Computed values

## otherwise H-passivated Si(110) surface, reaction Si2H5* + H* → SiH2* + SiH4(g) (elimination from an adsorbed fragment; the group's SiH3 leaves with the other site's H, and its Si atom bonds to that site) at two bonded surface atoms (Si-Si2H5 and Si-H), 1.25 nm² surface cell
transition-state theory on HSE06-D3(BJ)//r2SCAN+rVV10 with a ωB97M-V cluster correction results
remark: not checked against measurements; a lower path may exist
base-10 logarithm of the rate constant in s⁻¹ for crossing the activation barrier at 400 °C: -8.9
base-10 logarithm of the rate constant in s⁻¹ for crossing the activation barrier at 600 °C: -3.9
base-10 logarithm of the rate constant in s⁻¹ for crossing the activation barrier at 800 °C: -0.7
base-10 logarithm of the rate constant in s⁻¹ for crossing the activation barrier at 1000 °C: 1.5

## silanol-terminated SiO2(101) in the α-cristobalite structure, αOH = 4.9 OH/nm² (single silanols only), reaction O-SiPh(OMe)2* + H2O → O-SiPh(OH)(OMe)* + MeOH (co-reactant's ligand exchange; following O-H* + SiPh(OMe)3 → O-SiPh(OMe)2* + MeOH; the grafted Si is bonded to one O of the surface), surface cell area 1.63 nm²
transition-state theory on HSE06-D3(BJ)//r2SCAN+rVV10 results
remark: r2SCAN+rVV10 missed its lab check on barriers; a higher saddle may lie on the way
log10 of the rate coefficient in s⁻¹ for crossing the barrier out of the adsorbed state at 300 °C: -0.5
log10 of the rate coefficient in s⁻¹ for crossing the barrier out of the adsorbed state at 400 °C: 1.2